BaLa2SnO6 (R3), on the lattice of SrLa2SnO6
functional: HSE
calculated energy gap: 5.08 eV

LaIrGe (I4_1md)
functional: r²SCAN
cell length a: 4.382 Å
lattice parameter c: 14.20 Å
density: 9.837 g/cm³
mean NN distance: 2.668 Å

Cr3Si-type Ta3Pt
functional: r²SCAN
remark: doubtful: the average over energy may be far from the value at the Fermi level itself, and can even change the other way
N(E) within ~0.4 eV of EF: 0.949 states/eV per atom

LaAg3Ga (I4mm)
functional: r2SCAN+SOC
formation energy from the elements: -0.28 eV/atom

InAl3Ga2N6 (Cm), -3% biaxial strain in the (001) plane
functional: HSEsol
calculated energy gap: 3.84 eV

BaRhAsO6 (P312)
functional: GGA-PBEsol
lowest Γ-point phonon frequency excluding acoustic modes (imaginary reported as negative): 90.01 cm^-1

Nb2VMn3 (P4/mmm)
functional: r2SCAN+rVV10
formation energy from the elements: -0.04 eV/atom

WPt5 (P-62m)
functional: DFT-LDA
V/N: 14.7 Å3/atom

TiAuAg2 (I4/mmm), on the lattice of ScAuAg2
functional: HSE
calculated energy gap: 0.00 eV

Ag2Bi2O2SSe (P4mm)
functional: r²SCAN
remark: doubtful: it includes the strain energy of another functional's geometry
formation energy from the elements: -0.71 eV/atom

In2Ga5Sb7 (R3m)
functional: r²SCAN
lowest Γ-point phonon frequency excluding acoustic modes (imaginary reported as negative): 24.28 cm^-1

HfZr2Co3Zn3In3 (Imm2)
functional: r²SCAN
cell length a: 4.496 Å
b lattice parameter: 13.48 Å
lattice parameter c: 6.352 Å
density: 9.302 g/cm³
mean NN distance: 2.736 Å
minimum distance from Hf to its nearest neighbors: 2.722 Å